First-principles data

| compound | symmetry | system | method | remark | result |
|---|---|---|---|---|---|
| scheelite-type LuVO4 | I41/a | ion: Lu, by: vacancy, directions: 3 | r2SCAN+U (on a learned potential's structures, which DFT didn't relax again where its forces were small, with any size correction from that potential's own relaxations) | - | 3D percolation barrier for vacancy-mediated Lu migration 2.99 eV |
| BeV2O6 | C2/c | - | r2SCAN+U | the magnetic order is undecided | net spin moment 0.00 μB/atom |
| Be2 Mg1 Se1 Te2 | P3m1, trigonal | - | r2SCAN+rVV10 | - | E_form -0.78 eV atom⁻¹ |
| Ga3 Ge2 O14 Sb1 Sr3 | P321, trigonal | - | r²SCAN | - | cell volume per atom 13.6 Å^3/atom |